Simulation summary

- gas-phase reaction Sc(Me-amd)3 → Sc(Me-amd)2 + Me-amd, Me-amd: N,N'-dimethylacetamidinato: a collision-limit estimate on r2SCAN-D4//PBE0-D3(BJ) (remark: not checked against measurements) log10 of the upper-bound first-order rate constant (s⁻¹) in the high-pressure limit at 200 °C -27.0, log10 of the upper-bound first-order rate constant (s⁻¹) in the high-pressure limit at 300 °C -18.7, log10 of the upper-bound first-order rate constant (s⁻¹) in the high-pressure limit at 400 °C -12.8
- monoclinic Ga<sub>2</sub>O<sub>3</sub>, Li substituting for Ga, Ga tetrahedral site, q = -2, defect density 1e20 cm⁻³, without phonon–carrier scattering: HSE06 (partly with r2SCAN force constants) + T-matrix and Boltzmann transport (remark: the same calculation in r2SCAN missed its lab check on dopants that give free carriers; the defect's scattering is probably a little low; the change in the bonds probably reaches beyond the atoms calculated) average phonon-defect relaxation rate 1/τ at 1.5 THz, force-constant change only 1.7 ns⁻¹, average phonon-defect relaxation rate 1/τ at 2 THz, force-constant change only 7.6 ns⁻¹, average phonon-defect relaxation rate 1/τ at 3 THz, force-constant change only 43 ns⁻¹, average phonon-defect relaxation rate 1/τ at 4 THz, force-constant change only 96 ns⁻¹, average phonon-defect relaxation rate 1/τ at 6 THz, force-constant change only 99 ns⁻¹
- Mo (Im-3m), pure shear stress on the (112) plane in the [-1-11] direction: r²SCAN (remark: not checked against measurements) engineering shear strain at peak shear stress 17.5 %
- aqueous cleavage of the Si-N bond of Si(OSi(OH)3)(OH)2-NHSiH3 (a cluster model of nitride with silica on it) by water, microsolvated by 3 additional waters, in pure water, associative channel: PBE0-D3(BJ)/SMD//B3LYP-D4 (remark: this method missed its lab check; ωB97M-V's Si-N barriers are far below those from measured etch rates) overall free-energy barrier ΔG‡ (25 °C, largest climb from the reactants or any earlier minimum) 75.5 kJ mol⁻¹, log10 of the reaction rate per bond in 1/s from the Eyring equation for pure water at 25 °C -0.4
- pair of neutral Ni and Au atoms in vacuum, head-on approach along the lowest potential curve found, at the stated c.m. energy: scalar-relativistic LDA (remark: not checked against measurements) closest-approach distance at 1 eV 1.751 Å, closest-approach distance at 3 eV 1.684 Å, closest-approach distance at 10 eV 1.541 Å, closest-approach distance at 30 eV 1.348 Å, closest-approach distance at 100 eV 1.101 Å, closest-approach distance at 300 eV 0.875 Å
- TiAl intermetallic (P4/mmm), S interstitial migration, parallel to [001] (fastest direction), S<sub>2</sub> pressure of 1 bar, dilute-solution approximation, ignoring compound precipitation: r2SCAN + harmonic transition-state theory (remark: not checked against measurements; run without spin, though r2SCAN would give the crystal moments) common logarithm of the permeability coefficient in atoms per metre per second at 100 °C -7.0, common logarithm of the permeability coefficient in atoms per metre per second at 400 °C 4.1, common logarithm of the permeability coefficient in atoms per metre per second at 800 °C 9.3
- SiMe2(NMe2)2 adsorbed on amorphous InGaZnO4 with 6.9 OH per nm², molecular adsorbate, areal density 0.86 nm⁻²: RPBE-D3//r2SCAN+rVV10 (remark: not checked against measurements; one small patch, and a learned potential made the glass; the surface is metastable, as it has a lower form; a bond of the surface opens) ΔE<sub>ads</sub> (negative means binding) -1.43 eV
- Si0.5Ge0.5(100)-(2×1), with one Cl on each dimer atom, reaction Cl* + Si2H6 → SiH3* + SiH3Cl, 1.22 nm² cell, gas at 10 Pa: transition-state theory on optB88-vdW//r2SCAN+rVV10 (remark: r2SCAN+rVV10 missed its lab check on sticking probabilities; a lower, reacted state exists; one random arrangement of the alloy; with estimated vibrations) common logarithm of the net per-site reaction rate in s⁻¹ at 150 °C, competition from other reactions ignored -16.5, common logarithm of the net per-site reaction rate in s⁻¹ at 250 °C, competition from other reactions ignored -13.3, common logarithm of the net per-site reaction rate in s⁻¹ at 350 °C, competition from other reactions ignored -11.0, common logarithm of the net per-site reaction rate in s⁻¹ at 450 °C, competition from other reactions ignored -9.4